Calculated properties

a free-standing (-111) film of 6 cation layers cut from monoclinic (P21/c) Hf0.5Zr0.5O2, Hf and Zr in alternate planes, bare, doped with 2 La for Hf and 1 O vacancy per 44 Å² cell, dopants in the second cation layer / r²SCAN on r²SCAN+rVV10 geometries (remark: the same calculation in r2SCAN+rVV10 missed its lab check; includes a move of the O vacancy to the surface) / segregation energy relative to the film center (negative if favorable) -0.322 eV per La
freestanding HfO2 membrane with (101) faces and 6 cation layers, derived from the tetragonal P42/nmc polymorph, indices referred to a 3.6 × 3.6 × 5.2 Å cell, clean surfaces, 2 La substituting for Hf and 1 O vacancy per 45 Å² surface cell, dopants in the second cation layer from the surface / one-shot HSE06 on r²SCAN+rVV10 orbitals and geometries (remark: the same calculation in r2SCAN+rVV10 missed its lab check; the doped film is only metastable; includes the doped film's leaving its phase with the dopants in the middle) / segregation energy relative to the film center (negative if favorable) 0.274 eV per La